First-principles data

With DFT (r2SCAN), we obtain for a (100) slab of S2TeZn3 (space group Imm2, orthorhombic) (9.9 Å thick film) a calculated min. direct gap of 2.646 eV. With r2SCAN+D3(BJ)-ATM, we obtain for a neutral antimony vacancy (site 6 of 7) in Al6InSb7 (space group R3m, rhombohedral) (cell size N_atoms = 42) (remark: doubtful) a total magnetic moment per cell of 0.315 Bohr magnetons and a max. atomic spin moment m_s of 0.059 Bohr magnetons. With DFT (PBEsol), we obtain for a (11-20) slab of NdO2Rb (space group R-3m, rhombohedral) (3.6 Å thick film) a max. atomic spin moment m_s of 2.793 Bohr magnetons and a spin polarisation near the Fermi level of 99.96 %. With DFT (r2SCAN), we obtain for a (101) slab of Ga6Y (space group P4/nbm, tetragonal) (11.6 Å thick film) a vacuum work function of 4.09 eV. With DFT (PBEsol), we obtain for a (010) slab of AlAu4Pd (space group Amm2, orthorhombic) (8.0 Å thick film) a mean density of states in a window of roughly ±0.2 eV centred on E_F of 0.423 states/eV per atom. Calculations on a (110) slab of La2Sb (space group Pnma, orthorhombic) (8.1 Å thick film) with r2SCAN+D4+SOC (remark: doubtful: it includes the strain energy of another functional's geometry) yield a surface energy σ of 0.86 J m-2. Calculations on antimony incorporated on the bismuth sublattice in BiHInRb (space group R3m, rhombohedral) (1 in every 8 substituted) with DFT (PBEsol) yield a calculated occupied-unoccupied gap of 0.022 eV. With hybrid DFT (HSE06), we obtain for strontium incorporated on the calcium sublattice in Ca2InNi4Sb3 (space group C222, orthorhombic) (1 in every 6 substituted) a mean density of states in a window of roughly ±0.4 eV centred on E_F of 0.390 states/eV per atom. With hybrid DFT (HSE06), we obtain for Al3Au4Ti4Tl (space group P-43m, cubic) a Voigt–Reuss–Hill shear modulus of 56.46 GPa, an E_Hill of 147.8 GPa, a formation energy referenced to the F-43m phases of TiAuAl and TiAuTl of 0.638 meV atom⁻¹, a Voigt-Reuss-Hill Poisson ratio ν_VRH of 0.309, a v_L (polycrystal) of 4.727 km s⁻¹ and a polycrystalline transverse sound velocity of 2.484 km s⁻¹. With HISS, we obtain for Ag2Au4Li3 (space group C2/m, monoclinic) a calculated band gap of 0.00 eV. With DFT (r2SCAN), we obtain for zinc incorporated on the gold sublattice in AuCr4GaS8 (space group F-43m, cubic) (1 in every 4 substituted) (remark: not the ground state) a mean density of states in a window of roughly ±0.4 eV centred on E_F of 0.140 states/eV per atom, a total magnetic moment per cell of 47.15 Bohr magnetons and a max. atomic spin moment m_s of 2.876 Bohr magnetons. Calculations on a neutral vanadium vacancy (site 1 of 2) in C2PSV4 (space group P-6m2, hexagonal) (cell size N_atoms = 32) with DFT-LDA yield a mean density of states in a window of roughly ±0.4 eV centred on E_F of 0.550 states/eV per atom. With vdW-DF3-opt1, we obtain for a (010) slab of C2HfTa2 (space group Immm, orthorhombic) (4.3 Å thick film) a calculated band gap of 0.00 eV. Calculations on a (110) slab of Nb2O3 (space group C2/c, monoclinic) (8.8 Å thick film) with HISS+SOC yield a calculated band gap of 0.00 eV. Calculations on a (10-10) slab of ReB2-type B2Ru (5.0 Å thick film) with MGGAC (remark: doubtful) yield a mean density of states in a window of roughly ±0.2 eV centred on E_F of 0.280 states/eV per atom. Calculations on Br4Ce6Cl2Ge3 (space group C2/m, monoclinic) with HSE12 yield a max. atomic spin moment m_s of 0.980 Bohr magnetons.